First-principles data

| Formula | Symmetry | System | Method | Remark | Result | observed |
|---|---|---|---|---|---|---|
| Ga5InSe5Te | - | two-dimensional (2D) nanosheet | r2SCAN+rVV10 | doubtful | E_vac − E_VBM 5.87 eV | - |
| FePt4Ni3 | I4/mmm | (100) surface, 3.8 Å film | PBEsol | - | calculated electronic band gap 0.00 eV | - |
| BiBr6Li2Na | R3, rhombohedral | neutral sodium vacancy (VNa), simulation box of 40 atoms | TASK | - | calculated width of the largest electronic gap close to EF 4.553 eV; calculated occupied-unoccupied gap 0.000 eV | - |
| Pt12Sc3Ta | P4/mmm, tetragonal | - | r2SCAN | - | DOS near EF (about ±0.4 eV) 0.436 states/eV per atom | - |
| LaRh6Si4 | P-6m2, hexagonal | arsenic on the silicon site (AsSi) (8-fold site), site fraction 1/12 | HSE06 | - | DOS near EF (about ±0.4 eV) 0.261 states/eV per atom | - |
| C2MoTaV | R3m, rhombohedral | - | PBEsol | without LO-TO splitting | highest optical phonon frequency at Γ 676 cm⁻¹ | - |
| Ca2LaMg9 | C2/m, monoclinic | zinc on the magnesium site (ZnMg) (site 3 of 3), site fraction 1/27 | HSE06 | - | DOS near EF (about ±0.4 eV) 0.533 states/eV per atom | - |
| FeNiTi4 | Cmmm, orthorhombic | - | PBEsol | - | Debye temperature derived from elastic moduli 457.6 K | - |
| Hf2TaS3Se3 | R3 | sheet, 1 layer | rVV10 | - | DOS near EF (about ±0.2 eV) 0.462 states/eV per atom | - |
| Y5MoWS12 | C2 | - | r2SCAN | - | ΔHf -1.77 eV atom⁻¹ | - |
| AlCoO4 | Cmmm, orthorhombic | - | r2SCAN | - | a 6.033 Å; b 6.224 Å; cell length c 2.828 Å; crystal density 4.689 g/cm3; mean nearest-neighbour distance 1.833 Å; mean bond length at the Co site for 6-fold coordination 1.836 Å | - |
| Si2GeSn | P1 | neutral Ge-on-Si antisite (next to 3 Ge and 1 Sn), 32-atom cell | HSE06 | - | calculated width of the largest electronic gap close to EF 0.321 eV; calculated occupied-unoccupied gap 0.321 eV | - |
| Sc2WRh9 | P4/mmm | Nb substituting for W, 1 in 4 | PET-MAD-S 1.6 (machine-learned potential) | - | energy of substitution -1.06 eV | - |
| As2In6NP2Sb | Cm, monoclinic | - | LDA | doubtful: it includes the strain energy of another functional's geometry | alloy formation enthalpy from the Cm parent compounds In6NP3As2 and In6NSb3As2 15.38 meV per atom | - |
| high-pressure δ-vanadium pentoxide | - | chlorine on the oxygen site (Cl_O) (site 1 of 3), 10% Cl substitution | DD-PBE0 | - | calculated width of the largest electronic gap close to EF 0.917 eV; calculated occupied-unoccupied gap 0.779 eV; total magnetic moment per cell 1 μB; maximum local spin moment 0.699 μB | undoped V2O5 (Pmmn): band gap = 2.34 eV |
| NpOS | P4/nmm, tetragonal | (100) surface, film 7.5 angstroms in thickness | r2SCAN | - | magnetization M 1.00 μB/atom | - |
| tungsten diphosphide (WP2) | C2/m, monoclinic | yttrium on the tungsten site (YW), site fraction 1/12 | PBEsol | - | DOS near EF (about ±0.4 eV) 0.324 states/eV per atom | - |
| ordered W0.75Mo0.25 | I4/mmm, tetragonal | neutral molybdenum vacancy (VMo), supercell of 32 atoms, under tungsten-rich conditions | r2SCAN+SOC | - | formation energy E_f 3.66 eV | - |
| Ba2CaGa2P4 | C2/m, monoclinic | - | r2SCAN | - | calculated electronic band gap 0.51 eV | - |
| Al3Y3Zn2 | Cmcm, orthorhombic | - | PBEsol | - | Debye temperature derived from elastic moduli 388.4 K | - |
| MnS3Sn | P2_1/m, monoclinic | - | vdW-DF | - | magnetization M 0.83 μB/atom | - |
| La2Ir4CuGa3 | P-4m2 | neutral Ga-on-Ir antisite (site 1 of 3), 30-atom cell | vdW-DF | - | DOS near EF (about ±0.4 eV) 0.484 states/eV per atom | - |
| BaIn2Ir | Cmcm, orthorhombic | (001) surface, film 8.1 angstroms in thickness | r2SCAN | - | calculated electronic band gap 0.00 eV | - |
| Bi2CaLi2Na2 | R-3m, rhombohedral | (11-20) surface, film 9.9 angstroms in thickness | HSE06 | - | electron affinity χ 2.92 eV | - |
| Sr2Pd3Ge | R-3m | neutral Ge vacancy, 24-atom cell | r2SCAN | - | DOS near EF (about ±0.4 eV) 0.381 states/eV per atom | - |
| AlC2Nb4Zn | P-6m2, hexagonal | zirconium on the niobium site (ZrNb) (site 1 of 2), site fraction 1/16 | HSE06 | - | DOS near EF (about ±0.4 eV) 0.341 states/eV per atom | - |
| B6TaTi2 | P-31m, trigonal | neutral hydrogen interstitial defect (H_i), simulation box of 27 atoms | HSE06 | - | DOS near EF (about ±0.4 eV) 0.188 states/eV per atom | - |
| Cr3Mn3Te8 | R-3m, rhombohedral | iron on the manganese site (FeMn) (6-fold site), site fraction 1/6 | PBEsol | - | DOS near EF (about ±0.4 eV) 0.619 states/eV per atom; degree of spin polarisation around EF -19.89 %; total magnetic moment per cell 40.85 μB; maximum local spin moment 4.042 μB | - |
| CsHP | P1, triclinic | barium on the cesium site (BaCs) (10-fold site), site fraction 1/12 | PET-OMAD-S (machine-learned potential) | - | energy of substitution -0.73 eV | - |
| PdS8V4 | I-4m2, tetragonal | neutral sulfur vacancy (Vac_S) (4-fold site), simulation box of 26 atoms | r2SCAN | - | DOS near EF (about ±0.4 eV) 0.478 states/eV per atom; degree of spin polarisation around EF 49.94 %; total magnetic moment per cell 10.19 μB; maximum local spin moment 1.524 μB | - |
| MoNbW2 | F-43m, cubic | (110) surface, film 4.5 angstroms in thickness | WC | - | calculated electronic band gap 0.00 eV | - |
| Ru6Ta5Zr | P2/m, monoclinic | (001) surface, film 20.4 angstroms in thickness | HSE06 | doubtful: it includes the strain energy of another functional's geometry | γ_surf 2.40 J/m² | - |